{"compound": "w-GaN:In with In at 8.33% of cation sites", "system": "(0001) film, biaxial strain ε = +1%, one quasi-random cation arrangement in a Ga₄₄In₄N₄₈ cell", "method": "r²SCAN+rVV10", "remark": "not checked against measurements", "longitudinal sound speed along c at open circuit [km/s]": 7.76}